DFT results

Compound	Symmetry	Functional	Result
monoclinic intermetallic CaLa4Co	P2_1/m, no. 11	r²SCAN	mean Bader charge (Ca) 0.86 e; mean Bader charge (La) 0.20 e; mean Bader charge (Co) -1.66 e
monoclinic AlCsP2Se2S5	C2, no. 5	r2SCAN+rVV10	electron density of states mass 2.6 m_e; effective density of conduction states at 300 K 1e+20 per cm³; distance to the next conduction band 0.42 eV; hole mass 0.98 m_e; hole density of states mass 2.0 m_e; effective density of valence states at 300 K 7e+19 per cm³
tetragonal Tl4TeCl2	I-42d, no. 122	r2SCAN+rVV10 shifted to the HSE06 gap	refractive index at long wavelengths 2.84; electronic permittivity 8.08; refractive index at 589 nm 3.36; birefringence at long wavelengths 0.134; birefringence at 589 nm 0.208; onset of direct absorption at 1 per μm 1.80 eV
Sc2HfTiP4	P2/m	r²SCAN	wavelength (dip in reflectance) 600 nm; reflectance (dip in reflectance) 37 %
triclinic SrAg2CoF8 (strontium silver cobalt fluoride)	P1, no. 1	r2SCAN+U	bulk over shear modulus 3.35; longitudinal sound speed 4.09 km/s; transverse sound speed 1.89 km/s; mean sound speed 2.13 km/s; Debye temperature 264 K; minimum lattice thermal conductivity 0.76 W/(m K)
triclinic VCsPS5	P-1, no. 2	r2SCAN+rVV10	nearest neighbours (P–S) 1.98 Å; nearest neighbours (V–S) 2.24 Å; nearest neighbours (Cs–S) 3.46 Å
tetragonal BaMgSi (barium magnesium silicide)	P4/nmm, no. 129	HSE06	computed band gap 0.00 eV
orthorhombic intermetallic Cu7Ag	Cmmm, no. 65	r²SCAN	volume 12.2 Å³ per atom